Simulation summary

Q: What does WC give for the (010) face of SrZnSn₂ [No. 11] (slab thickness = 9.0 Å)?
A: The electron work function is 3.6 eV.

Task: estimate the r²SCAN+SOC result for the (101̄0) face of Sc₃RuPt₂ [No. 164] (slab thickness = 11.8 Å).
Answer: electron work function 3.6 eV

Task: estimate the r2SCAN result for the (100) face of BaPd₂GeAs [No. 139] (slab thickness = 4.4 Å).
Answer: electron work function 3.5 eV

Task: estimate the PBEsol result for the (100) face of Zr₂AgAl [No. 139] (slab thickness = 8.6 Å).
Answer: electron work function 3.9 eV

Task: estimate the PBEsol result for the (110) face of K₂OsBr₆ [No. 12] (slab thickness = 11.7 Å).
Answer: electron work function 5.2 eV

Q: What does HSE06 give for the (11-20) surface of ScZrCu4Ga2 [P-6m2] (4.2 Å film)?
A: The electron work function is 4.1 eV.

Q: What does v2-sregTM give for the (100) face of NbRh₅ [No. 65] (slab thickness = 7.7 Å)?
A: The electron work function is 4.8 eV.

Q: What does HSE06 give for the (001) face of Ba₂Ca₃Ag₂ [No. 12] (slab thickness = 8.8 Å)?
A: The electron work function is 2.8 eV.